{"compound": "GaCr3HfSe8", "space_group": "R3m", "system": "(01-12) surface, ending in 3 Se over Cr2Se and, on the other side, ending in 2 Se over CrSe2", "method": "r²SCAN", "mean surface energy γ [J/m²]": 0.35, "mean tensile surface stress averaged over in-plane directions [N/m]": 0.9}
{"compound": "Sr2Zr3O8", "space_group": "C2/m, no. 12", "system": "Zr self-interstitial", "method": "r2SCAN with HSE06 band edges", "number of unpaired spins in charge state +4": 0.00, "number of unpaired spins in charge state +3": 1, "number of unpaired spins in charge state +2": 0.00, "number of unpaired spins in charge state 0": 2, "number of unpaired spins in charge state -1": 1}